First-principles data

ε-Cu₃Sn [Pmmn], (001) surface, 9.6 Å film
functional: HSEsol
calculated bandgap: 0.00 eV
experiment: bulk Cu3Sn (phase not stated): band gap 0 eV (a metal, no gap)

tetragonal intermetallic AgCuAl₃ [I4mm], neutral point defect V(Cu), 45-atom cell
functional: r2SCAN meta-GGA
remark: doubtful
electronic DOS in a window of about ±0.4 eV centered on the Fermi energy: 0.328 states/eV per atom

hexagonal yttrium manganese aluminum silicide Y₃MnAl₃Si₂ [P6̄2m], (101̄0) surface, 17.7 Å film
functional: r2SCAN meta-GGA
remark: not the ground state
electronic DOS in a window of about ±0.2 eV centered on the Fermi energy: 0.415 states/eV per atom
spin polarization P close to the Fermi level: -34.20 %
highest spin magnetic moment among all atomic sites: 3.044 Bohr magnetons

cubic barium iridium oxide Ba₂Ir₃O₉ [I23], point defect Rb(Ba), 1 in 4
functional: DFT-LDA
electronic DOS in a window of about ±0.4 eV centered on the Fermi energy: 0.551 states/eV per atom

monoclinic YSeO₃F [P2₁/c], point defect P(O) (3-fold site), 1 in 12
functional: TASK
cell spin magnetic moment: 1.002 Bohr magnetons
highest spin magnetic moment among all atomic sites: 0.404 Bohr magnetons

rhombohedral intermetallic Mg₄Au₂Sn [R3̄m]
functional: HSE06 hybrid DFT
electronic DOS in a window of about ±0.4 eV centered on the Fermi energy: 0.284 states/eV per atom

alpha-elemental tin, (311) surface, 5.9 Å film, hydrogen-capped
functional: r2SCAN meta-GGA
surface formation energy with respect to the bulk and H₂ molecules: 0.586 J/m²

triclinic lutetium zirconium oxide Lu₄Zr₃O₁₂ [P1̄]
functional: HSE06 hybrid DFT
calculated widest gap in the density of states around E_F: 5.882 eV
calculated E_gap (HOMO-LUMO): 5.882 eV

monoclinic indium gallium aluminum oxide InGaAl₃O₈ [Cm]
functional: r2SCAN+D4
remark: doubtful: it includes the strain energy of another functional's geometry
formation enthalpy: -2.61 eV atom⁻¹

MoP2 [Cmc21], Pd substituting for Mo, 1 in 12
functional: DFT (PBEsol)
electronic DOS in a window of about ±0.4 eV centered on the Fermi energy: 0.223 states/eV per atom

La2SiO5 [P21/c]
functional: r2SCAN+rVV10
remark: doubtful: it includes the strain energy of another functional's geometry
formation enthalpy: -3.65 eV atom⁻¹

orthorhombic intermetallic ZrPtNi₂Pd₂ [Imm2]
functional: r2SCAN meta-GGA
volume per atom: 14.4 Å³ per atom

triclinic AgTl₂AsSe₄ [P1], neutral point defect As(Tl) (next to 1 Ag, 1 As, 6 Se and 2 Tl), 32-atom cell, from the pure elements
functional: MACE-MPA-0 (machine-learned potential)
energy of formation: 1.20 eV

tetragonal barium iridium boride BaIr₂B₂ [I4/mmm], (101) surface, 7.4 Å film
functional: DFT (PBEsol)
electronic DOS in a window of about ±0.2 eV centered on the Fermi energy: 0.474 states/eV per atom

hexagonal barium gold germanide BaAuGe [P6₃/mmc], neutral point defect Geᵢ, 24-atom cell, from the pure elements
functional: HSE06 hybrid DFT
remark: doubtful: it includes the strain energy of another functional's geometry
energy of formation: 0.02 eV

monoclinic ordered Sn₀.₂₅Ge₀.₅Si₀.₂₅Se₂ [P2], point defect Sb(Se) (next to 1 Si and 1 Sn), 1 in 16
functional: HSE06 hybrid DFT
substitutional energy: 1.63 eV

orthorhombic intermetallic W₅MoAlNi [Pmm2]
functional: DFT (PBEsol)
electronic DOS in a window of about ±0.4 eV centered on the Fermi energy: 0.653 states/eV per atom
isotropic shear modulus μ (Hill approximation): 143.8 GPa
Hill-averaged Young's modulus: 368.2 GPa
highest Γ-point phonon frequency of the simulation cell: 355.2 cm⁻¹
excess enthalpy over a mechanical mixture of P4̄m2 W₅MoAl₂ and P4̄m2 W₅MoNi₂: 4.529 meV/atom
polycrystalline Poisson's ratio ν (Hill average): 0.280

PdNi2Si4 [R-3m], (10-11) surface, 12.6 Å film
functional: r2SCAN meta-GGA
electron work function: 4.87 eV

BaLaPd2Sb2 [P-3m1], (11-20) surface, 6.8 Å film
functional: r2SCAN+SOC
electronic DOS in a window of about ±0.2 eV centered on the Fermi energy: 0.818 states/eV per atom

CuAlI4 [I-4]
functional: AM05
calculated widest gap in the density of states around E_F: 2.644 eV
calculated E_gap (HOMO-LUMO): 2.644 eV

cubic intermetallic ScAgZn₂ [Fm3̄m]
functional: r2SCAN meta-GGA
lattice parameter along the a axis: 6.398 Å
mass per unit volume: 7.193 g/cc
average distance from each atom to its closest neighbor: 2.770 Å
shortest interatomic distance d_min: 2.770 Å

orthorhombic intermetallic Nb₆Mo₅Cu [Immm], (001) surface, 20.2 Å film
functional: BEEF-vdW
electronic DOS in a window of about ±0.2 eV centered on the Fermi energy: 0.835 states/eV per atom

rhombohedral Ti₃MoC₃N [R3m], (112̄0) surface, 7.6 Å film
functional: DFT-LDA
electronic DOS in a window of about ±0.2 eV centered on the Fermi energy: 0.416 states/eV per atom

D019 Co₃Pt, neutral point defect V(Co), 24-atom cell, Pt-rich
functional: r2SCAN+rVV10
energy of formation: 1.77 eV